{"formula": "HfZrO4", "sg": "Pc", "case": "F on O's site next to W on Hf's site, polar orthorhombic phase, Hf and Zr in alternate (001) planes, charge 0, spin 3/2, on the O site with 2 Hf and 1 Zr at a mean 2.11 Å, about C1 symmetry, nucleus: O with 2 Zr at 2.12 to 2.25 Å, 1 W at 2.16 Å and 1 Hf at 2.23 Å, 2.16 Å from the atom with the most spin", "xc": "DD-PBE0 on HSE06 geometries", "isotropic ¹⁷O hyperfine coupling a [MHz]": -2.63, "axial ¹⁷O hyperfine coupling b (A∥ = a + 2b) [MHz]": 1.66, "quadrupole coupling eQVzz/h of ¹⁷O [MHz]": -1.54, "net spin on the atom (in its Voronoi cell) [electrons]": 0.082}
{"formula": "cubic yttria", "case": "N_O–Al_Y center, charge 0, spin 1/2, on the Y site with 6 O at a mean 2.28 Å, about C1 symmetry, nucleus: O with 4 Y at 2.23 to 2.34 Å, 3.14 Å from the atom with the most spin", "xc": "r2SCAN on HSE06 geometries", "remark": "in a test radical the isotropic part was over 25% off the all-electron value", "isotropic ¹⁷O hyperfine coupling a [MHz]": -7.63, "axial ¹⁷O hyperfine coupling b (A∥ = a + 2b) [MHz]": -3.76}
{"formula": "monoclinic HfO2", "sg": "P21/c", "case": "Sc on Hf's site next to Zr on Hf's site, charge +1, spin 1, about C1 symmetry, nucleus: O with 3 Hf at 2.04 to 2.21 Å, 2.63 Å from the atom with the most spin", "xc": "HSE06", "isotropic ¹⁷O hyperfine coupling a [MHz]": -7.88, "axial ¹⁷O hyperfine coupling b (A∥ = a + 2b) [MHz]": -6.66, "quadrupole coupling eQVzz/h of ¹⁷O [MHz]": -1.72, "field-gradient asymmetry η": 0.76, "net spin on the atom (in its Voronoi cell) [electrons]": 0.080, "net s spin on the atom (in its PAW sphere) [electrons]": 0.003}
{"formula": "m-zirconium dioxide", "case": "V_O–Al_Zr center, charge 0, spin 1/2, on the O site with 3 Zr at a mean 2.09 Å, about C1 symmetry, nucleus: O with 4 Zr at 2.16 to 2.28 Å, 2.23 Å from the atom with the most spin", "xc": "PBEsol on HSE06 geometries", "isotropic ¹⁷O hyperfine coupling a [MHz]": -6.35, "axial ¹⁷O hyperfine coupling b (A∥ = a + 2b) [MHz]": -1.48, "quadrupole coupling eQVzz/h of ¹⁷O [MHz]": -0.51, "net spin on the atom (in its Voronoi cell) [electrons]": 0.011}
{"formula": "tetragonal SrTiO3", "sg": "I4/mcm", "case": "Na on Sr's site next to Na on Sr's site, charge -1, spin 1/2, about C1 symmetry, nucleus: O with 2 Ti at 1.90 to 1.98 Å and 2 Sr at 2.69 to 2.73 Å, 2.72 Å from the atom with the most spin, mean of 2 alike", "xc": "r2SCAN on HSE06 geometries", "remark": "this charge is never the stable one; some of the distortion may be the host's own; in a test radical the isotropic part was over 25% off the all-electron value", "isotropic ¹⁷O hyperfine coupling a [MHz]": -10.6, "axial ¹⁷O hyperfine coupling b (A∥ = a + 2b) [MHz]": -11.1}
{"formula": "magnesia", "sg": "Fm-3m", "case": "vanadium atom occupying a Mg lattice site, charge 0, spin 3/2, about Oh symmetry, nucleus: O with 5 Mg at 2.08 to 2.11 Å and 1 V at 2.14 Å, 2.14 Å from the atom with the most spin, mean of 6 alike", "xc": "HSE06", "isotropic ¹⁷O hyperfine coupling a [MHz]": 1.20, "axial ¹⁷O hyperfine coupling b (A∥ = a + 2b) [MHz]": 0.96, "quadrupole coupling eQVzz/h of ¹⁷O [MHz]": -0.67, "field-gradient asymmetry η": 0.00, "net spin on the atom (in its Voronoi cell) [electrons]": 0.045, "net s spin on the atom (in its PAW sphere) [electrons]": -0.001}
{"formula": "alpha-quartz silicon dioxide", "case": "Na_i–B_Si center, charge -1, spin 1/2, about C1 symmetry, nucleus: O with 2 Si at 1.60 to 1.72 Å and 1 Na at 2.16 Å, 1.72 Å from the atom with the most spin", "xc": "DD-PBE0 on HSE06 geometries", "remark": "this charge is never the stable one", "isotropic ¹⁷O hyperfine coupling a [MHz]": -15.2, "axial ¹⁷O hyperfine coupling b (A∥ = a + 2b) [MHz]": -1.22, "quadrupole coupling eQVzz/h of ¹⁷O [MHz]": -5.75, "net spin on the atom (in its Voronoi cell) [electrons]": 0.010}
{"formula": "α-aluminum oxide", "sg": "R-3c", "case": "Zn_Al–C_O center, charge +2, spin 1/2, about C1 symmetry, nucleus: O with 4 Al at 1.83 to 1.98 Å, 2.53 Å from the atom with the most spin", "xc": "HSE06", "isotropic ¹⁷O hyperfine coupling a [MHz]": -13.9, "axial ¹⁷O hyperfine coupling b (A∥ = a + 2b) [MHz]": -6.35, "quadrupole coupling eQVzz/h of ¹⁷O [MHz]": 2.79, "field-gradient asymmetry η": 0.20, "net spin on the atom (in its Voronoi cell) [electrons]": 0.035, "net s spin on the atom (in its PAW sphere) [electrons]": 0.002}
{"formula": "tetragonal germania", "case": "Tc_Ge, charge 0, spin 3/2, about D2h symmetry, nucleus: O with 2 Ge at 1.86 to 1.89 Å and 1 Tc at 1.97 Å, 1.97 Å from the atom with the most spin, mean of 4 alike", "xc": "HSE06", "isotropic ¹⁷O hyperfine coupling a [MHz]": 0.04, "axial ¹⁷O hyperfine coupling b (A∥ = a + 2b) [MHz]": -3.56, "quadrupole coupling eQVzz/h of ¹⁷O [MHz]": 6.78, "field-gradient asymmetry η": 0.48, "net spin on the atom (in its Voronoi cell) [electrons]": 0.091, "net p spin on the atom (in its PAW sphere) [electrons]": 0.043}
{"formula": "hafnium orthosilicate", "sg": "I41/amd", "case": "P_Si–B_Si center, charge +1, spin 1/2, about Cs symmetry, nucleus: O with 1 B at 1.62 Å and 2 Hf at 2.32 to 2.36 Å, with the most spin", "xc": "PBEsol on HSE06 geometries", "isotropic ¹⁷O hyperfine coupling a [MHz]": -24.1, "axial ¹⁷O hyperfine coupling b (A∥ = a + 2b) [MHz]": -86.6, "quadrupole coupling eQVzz/h of ¹⁷O [MHz]": -7.48, "net spin on the atom (in its Voronoi cell) [electrons]": 0.589}
{"formula": "A-lanthana", "case": "Si_La–N_O center, charge +1, spin 1/2, on the O site with 6 La at a mean 2.73 Å, about Cs symmetry, nucleus: O with 4 La at 2.35 to 2.49 Å, 4.73 Å from the atom with the most spin", "xc": "HSE06", "remark": "this charge is never the stable one", "isotropic ¹⁷O hyperfine coupling a [MHz]": -9.19, "axial ¹⁷O hyperfine coupling b (A∥ = a + 2b) [MHz]": -3.14, "quadrupole coupling eQVzz/h of ¹⁷O [MHz]": -0.75, "field-gradient asymmetry η": 0.73, "net spin on the atom (in its Voronoi cell) [electrons]": 0.019, "net s spin on the atom (in its PAW sphere) [electrons]": 0.001}
{"formula": "rutile stannic oxide", "sg": "P42/mnm", "case": "Ni_Sn, charge +1, spin 1/2, about C2v symmetry, nucleus: O with 1 Ni at 1.85 Å and 2 Sn at 2.11 Å, 3.78 Å from the atom with the most spin", "xc": "HSE06", "isotropic ¹⁷O hyperfine coupling a [MHz]": 4.88, "axial ¹⁷O hyperfine coupling b (A∥ = a + 2b) [MHz]": 2.59, "net spin on the atom (in its Voronoi cell) [electrons]": -0.009, "net s spin on the atom (in its PAW sphere) [electrons]": -0.001, "net p spin on the atom (in its PAW sphere) [electrons]": -0.007}